{"formula": "thallium barium plutonium oxide (TlBa₂PuO₆)", "sg": "C2/m, No. 12", "xc": "HSE06", "calculated Eg^dir [eV]": 2.25}
{"formula": "K₂PbAs₂O₇", "sg": "R32, No. 155", "xc": "HSE06", "calculated Eg^dir [eV]": 4.52, "bandgap calculated with spin–orbit coupling (SOC) [eV]": 4.35, "calculated minimum vertical band gap in the presence of SOC [eV]": 4.35}
{"formula": "CsCrVI6", "sg": "P312", "xc": "HSE06", "calculated Eg^dir [eV]": 1.66, "bandgap calculated with spin–orbit coupling (SOC) [eV]": 1.63}
{"formula": "agricolaite (K₄UO₂(CO₃)₃)", "xc": "HSE06", "calculated Eg^dir [eV]": 4.26, "bandgap calculated with spin–orbit coupling (SOC) [eV]": 4.06, "calculated minimum vertical band gap in the presence of SOC [eV]": 4.06}
{"formula": "beryllium indium chloride (BeInCl₃)", "sg": "C2/m, No. 12", "xc": "HSE06", "calculated Eg^dir [eV]": 3.88, "bandgap calculated with spin–orbit coupling (SOC) [eV]": 3.85}
{"formula": "sodium gadolinium copper sulfide (NaGd₂CuS₄)", "sg": "Cmcm, No. 63", "xc": "HSE06", "calculated Eg^dir [eV]": 1.98}
{"formula": "MnTe₂O₅", "sg": "P4₂/nbc, No. 133", "xc": "r2SCAN+U", "calculated Eg^dir [eV]": 2.33, "bandgap calculated with spin–orbit coupling (SOC) [eV]": 2.26}
{"formula": "La₃PS₆", "sg": "Cmc2₁, No. 36", "xc": "r2SCAN+rVV10", "calculated Eg^dir [eV]": 2.13}